Calculated properties

monoclinic LaAsO3 (P21/c) by DFT-r2SCAN → strongest infrared line 627 cm-1, strongest infrared line's intensity 864 km/mol, total infrared intensity 4019 km/mol, highest polar longitudinal frequency 801 cm-1
tetragonal Zn2SeS (P-4m2) by DFT-r2SCAN → highest phonon frequency 322 cm-1, highest longitudinal phonon frequency at gamma 321 cm-1, mean phonon frequency 183 cm-1, Debye temperature of the mean phonon frequency 351 K, widest phonon gap 29 cm-1, zero point energy 34.0 meV/atom